{"compound": "CsGaO₂", "space_group": "Ima2", "method": "r²SCAN", "formation energy [eV per atom]": -1.98}
{"compound": "Li2PtH4", "space_group": "I4/mmm", "method": "r²SCAN", "formation energy [eV per atom]": -0.47}
{"compound": "K₂AgAuI₆", "space_group": "C2/m", "method": "r²SCAN+rVV10", "formation energy [eV per atom]": -0.75}
{"compound": "Ti₄RuSi₃", "space_group": "I4/mcm", "method": "r²SCAN", "formation energy [eV per atom]": -0.86}